First-principles data

When a neutral F vacancy (site 2 of 2) in CuAgBa2Te2F2 (space group P-4m2, no. 115) (simulation box of 32 atoms) is calculated with DD-RSH-CAM, the computed gap between the highest occupied and lowest unoccupied levels is 1.229 eV, the total spin magnetic moment of the cell is 1 μB and the maximum site-projected spin moment is 0.029 μB. We ran WC on Ag5InF8 (space group I-4) and found that its computed gap between the highest occupied and lowest unoccupied levels is 0.000 eV. When a Ca-on-In substitution in hexagonal GaInO3 (1 out of 6) is calculated with DD-PBE0, the computed gap between the highest occupied and lowest unoccupied levels is 0.000 eV, the total spin magnetic moment of the cell is 1 μB and the maximum site-projected spin moment is 0.080 μB. When N substituting for O (site 3 of 9) in La3YSc2O9 (space group Cm) (1 in 27) is calculated with DSH, the computed gap between the highest occupied and lowest unoccupied levels is 3.942 eV, the total spin magnetic moment of the cell is 1 μB and the maximum site-projected spin moment is 0.764 μB. When an In-on-Pd substitution in PdLa2BaO5 (space group P4/mbm, no. 127) (1 out of 4) is calculated with PBEsol+U, the computed gap between the highest occupied and lowest unoccupied levels is 0.393 eV. We ran vdW-DF3-opt1 on a neutral Sb vacancy (site 4 of 5) in In7P2Sb5 (space group P1, no. 1) (simulation box of 28 atoms) and found that its computed gap between the highest occupied and lowest unoccupied levels is 0.000 eV. When a Cs-on-Ba substitution in TiBaO3 (space group P2_1/m, no. 11) (1 out of 6) is calculated with DD-r2SCANH, the computed gap between the highest occupied and lowest unoccupied levels is 4.330 eV, the total spin magnetic moment of the cell is 1 μB and the maximum site-projected spin moment is 0.726 μB. When a Pt-on-Pd substitution in Ni3PdTiZr2As4 (space group Pm, no. 6) (1 out of 4) is calculated with PBEsol, the computed gap between the highest occupied and lowest unoccupied levels is 0.000 eV. We ran HSE06 on Ni substituting for V in Sr3V2O8 (space group R-3m) (1 in 4) (remark: doubtful: the cell's symmetry or starting geometry may have kept it from a lower structure) and found that its computed gap between the highest occupied and lowest unoccupied levels is 0.234 eV. We ran M05-2X on MnUO4 (space group Imma, no. 74) and found that its computed gap between the highest occupied and lowest unoccupied levels is 4.983 eV and its maximum site-projected spin moment is 4.524 μB. When a Bi-on-Hf substitution in ZrHfSSe3 (space group P-3m1, no. 164) (1 out of 8) is calculated with r2SCAN+D3(BJ), the computed gap between the highest occupied and lowest unoccupied levels is 0.000 eV. When a neutral P-on-Ga antisite defect (site 4 of 5) in AlGa5NP5 (space group Pm, no. 6) (simulation box of 24 atoms) is calculated with HSE06 (remark: doubtful: the step to a band edge, which was taken from another method's bands, may not hold here), the computed gap between the highest occupied and lowest unoccupied levels is 0.445 eV. We ran r2SCAN+SOC on V substituting for Sn in 1T-SnSe2 (space group P-3m1) (11.1% V) (remark: doubtful: the moment doesn't fit the electron count, so bands are partly filled on this k-mesh) and found that its computed gap between the highest occupied and lowest unoccupied levels is 0.000 eV. When TaTe3 (space group P2_1/m, no. 11) is calculated with HSE06+D3(BJ), the computed gap between the highest occupied and lowest unoccupied levels is 0.000 eV. When Nb substituting for Sn in Cu2CdSnSe3Te (space group P1) (1 in 5) is calculated with PBEsol, the computed gap between the highest occupied and lowest unoccupied levels is 0.000 eV. When a neutral Al vacancy in GaAlSSe2 (space group Cc) (30-atom cell) is calculated with r2SCAN, the computed gap between the highest occupied and lowest unoccupied levels is 0.437 eV. When Bi substituting for Se in Cu2ZnSnSe4 (space group I-42m) (1 in 16) is calculated with HSE06, the computed gap between the highest occupied and lowest unoccupied levels is 0.000 eV. We ran HSE06+D3(BJ) on a Sn-on-Sb substitution (site 4 of 6) in InBiSb6Te12 (space group P1, no. 1) (1 out of 12) and found that its computed gap between the highest occupied and lowest unoccupied levels is 0.000 eV. We ran HSE06 on a Sr-on-Rb substitution in IrK2RbH6 (space group Fm-3m, no. 225) (1 out of 4) and found that its computed gap between the highest occupied and lowest unoccupied levels is 0.000 eV. We ran HSE06 on a Ge-on-S substitution in orthorhombic AgCNS (1 out of 8) (remark: doubtful) and found that its computed gap between the highest occupied and lowest unoccupied levels is 0.752 eV. When a neutral Mo vacancy (site 3 of 3) in Mo3WSSe7 (space group Pm, no. 6) (simulation box of 24 atoms) is calculated with GFN1-xTB (tight binding) (remark: doubtful: it relaxed to a cell whose proportions differ from the given one's by over 8%), the computed gap between the highest occupied and lowest unoccupied levels is 0.000 eV. When a Ga-on-Cu substitution in stannite CdCu2SiTe4 (space group I-42m, no. 121) (1 out of 8) is calculated with HSE06, the computed gap between the highest occupied and lowest unoccupied levels is 0.000 eV and the maximum site-projected spin moment is 0.000 μB. When a Tl-on-In substitution (next to 4 P) in In3AgP2Se2 (space group P-4m2, no. 115) (1 out of 12) is calculated with PBEsol, the computed gap between the highest occupied and lowest unoccupied levels is 0.000 eV. We ran r2SCAN on a Mn-on-Si substitution in B20 RuSi (1 out of 16) and found that its computed gap between the highest occupied and lowest unoccupied levels is 0.000 eV. When a F-on-O substitution (site 1 of 2) in PuNa5O6 (space group C2/m, no. 12) (1 out of 18) is calculated with rVV10+U, the computed gap between the highest occupied and lowest unoccupied levels is 1.749 eV. We ran HSE06 on neutral interstitial P in ordered In0.4Ga0.6P (space group C2, no. 5) (simulation box of 30 atoms) and found that its computed gap between the highest occupied and lowest unoccupied levels is 0.801 eV, its total spin magnetic moment of the cell is 1 μB and its maximum site-projected spin moment is 0.209 μB. We ran HSE06 on a Ge-on-Al substitution (site 3 of 4) in Al4CdAs4S (space group R3m, no. 160) (1 out of 16) and found that its computed gap between the highest occupied and lowest unoccupied levels is 0.000 eV. We ran r2SCAN+D3(BJ) on a Sc-on-Hf substitution in PdHfSi (space group Pnma, no. 62) (1 out of 8) and found that its computed gap between the highest occupied and lowest unoccupied levels is 0.000 eV. We ran r2SCAN on a neutral Cd vacancy (site 5 of 6) in Cd3STe2 (space group P3m1) (48-atom cell) and found that its computed gap between the highest occupied and lowest unoccupied levels is 0.000 eV. When C substituting for N (site 7 of 7) in Ga4Al3N7 (space group R3m) (14.3% C) is calculated with PBEsol, the computed gap between the highest occupied and lowest unoccupied levels is 0.000 eV. We ran HSE06 on a Nb-on-Zn substitution in chalcopyrite ZnSiAs2 (with 10% niobium) and found that its computed gap between the highest occupied and lowest unoccupied levels is 0.607 eV, its total spin magnetic moment of the cell is 1 μB and its maximum site-projected spin moment is 0.639 μB. When a Br-on-S substitution (site 2 of 3) in SnGeS3 (space group P2_1/c, no. 14) (1 out of 24) is calculated with rVV10, the computed gap between the highest occupied and lowest unoccupied levels is 0.159 eV.